Simulation summary

We ran r2SCAN on Lu$_3$PO$_3$ [C2/m, no. 12] and found that its electron effective mass m$_e$* along the b direction is 2.5 m_0 and its electron effective mass along a direction 10° from the reciprocal axis c* is 12 m_0.